Calculated properties

- silicon, substitutional beryllium, charge -1, spin 1/2, about Cs symmetry, nucleus: Si with 1 Be at 2.21 Å and 3 Si at 2.35 to 2.38 Å, 3.64 Å from the atom with the most spin, mean of 2 alike: PBEsol on HSE06 geometries (remark: probably depends on the cell's size; the isotropic part lacks core polarization) isotropic HFCC of ²⁹Si -6.50 MHz, anisotropic ²⁹Si hyperfine constant b (A∥ = a + 2b) -2.89 MHz